- AlNi₂Hf₂As (I4̄2d), +2% uniaxial strain along [001], other dimensions held: HSE computed VBM–CBM gap 0.70 eV
- ZnLiNaTe₂ (P3m1): HSE computed VBM–CBM gap 1.77 eV
- ordered ZrSi₁.₂₅Ge₀.₇₅ (Cm): HSE computed VBM–CBM gap 0.00 eV
- C₆H₈B₂O₄ (P1̄): N12-SX computed VBM–CBM gap 4.32 eV